Calculated properties

Compound & Space group & Case & Functional & Remark & Result \\
\hline
Y$_{2}$VO$_{5}$ & C2/c, #15 & - & PBEsol+U & - & largest spin moment on one atom 0.941 μB \\
(100) MgTmSn surface & I4/mmm, #139 & 4.4 Å film & PBEsol & - & density of states within about 0.2 eV of the Fermi level 3.447 states/eV per atom; spin polarisation near the Fermi level -76.46 %; largest spin moment on one atom 1.256 μB \\
(101) HfTaGe surface & P4/nmm, #129 & 10.2 Å film & PBEsol & - & surface energy 2.91 J/m2 \\
RhPt3Sb8 & R-3 & - & PBEsol & without LO-TO splitting & highest zone-center phonon 212 cm-1 \\
Cd$_{2}$Zn$_{4}$S$_{5}$Se & Cm, #8 & neutral Cd$_{\mathrm{i}}$, 36-atom cell, from the pure elements & HSE06 & - & formation energy 3.59 eV \\
V$_{2}$Co$_{2}$Zn & P4/mbm, #127 & neutral vanadium-on-Zn antisite defect, 30-atom cell, from the pure elements & r2SCAN & - & formation energy 0.40 eV \\
Ni$_{12}$ZnSb$_{3}$ & P4/mmm, #123 & Ag$_{\mathrm{Ni}}$ (site 3 of 5), 4.17% Ag & r2SCAN & - & density of states within about 0.4 eV of the Fermi level 0.737 states/eV per atom \\
V$_{2}$FeS$_{4}$ & C2/m, #12 & - & TPSS & - & calculated band gap 0.00 eV \\